SiBr$_{2}$Cl$_{4}$ (P1)
functional: HSE06 hybrid DFT
computed band gap: 2.22 eV